Calculated properties

[scalar-relativistic r2SCAN] C–Te pair (neutral atoms, isolated), lowest electronic state found, spin-unrestricted: total spin squared ⟨S²⟩ at an interatomic distance of 0.15 Å = 2.00, total spin squared ⟨S²⟩ at an interatomic distance of 0.2 Å = 2.01, total spin squared ⟨S²⟩ at an interatomic distance of 0.25 Å = 2.01, total spin squared ⟨S²⟩ at an interatomic distance of 0.3 Å = 2.01, total spin squared ⟨S²⟩ at an interatomic distance of 0.35 Å = 2.01, total spin squared ⟨S²⟩ at an interatomic distance of 0.4 Å = 2.01
[scalar-relativistic r2SCAN] Sc–As pair (neutral atoms, isolated), lowest electronic state found, spin-unrestricted: total spin squared ⟨S²⟩ at an interatomic distance of 0.6 Å = 2.01, total spin squared ⟨S²⟩ at an interatomic distance of 0.7 Å = 2.01, total spin squared ⟨S²⟩ at an interatomic distance of 0.8 Å = 2.01, total spin squared ⟨S²⟩ at an interatomic distance of 0.9 Å = 2.01, total spin squared ⟨S²⟩ at an interatomic distance of 1 Å = 2.01, total spin squared ⟨S²⟩ at an interatomic distance of 1.1 Å = 2.00
[scalar-relativistic r2SCAN] an isolated pair of neutral Y and Hf atoms, lowest electronic state found, spin-unrestricted: total spin squared ⟨S²⟩ at an interatomic distance of 2.4 Å = 4.04
[scalar-relativistic r2SCAN] K–Co pair (neutral atoms, isolated), lowest electronic state found, spin-unrestricted: total spin squared ⟨S²⟩ at an interatomic distance of 1.8 Å = 2.05, total spin squared ⟨S²⟩ at an interatomic distance of 2 Å = 2.05, total spin squared ⟨S²⟩ at an interatomic distance of 2.2 Å = 2.04, total spin squared ⟨S²⟩ at an interatomic distance of 2.4 Å = 2.04